DFT results

Interstitial Ni (Niᵢ) in α-quartz GeO₂ (space group P3₁21) was studied in r²SCAN with HSE06 band edges (remark: a lower state may be missing; a charge may not be stable), where its lowest charge state that is stable equals -1 e.